First-principles data

At the r2SCAN level, PtCu₆Zn₂ (space group C2/m) shows an intensity reflection coefficient at 450 nm of 55 %, an intensity reflection coefficient at 550 nm of 65 %, an intensity reflection coefficient at 633 nm of 76 % and an intensity reflection coefficient at 650 nm of 78 %.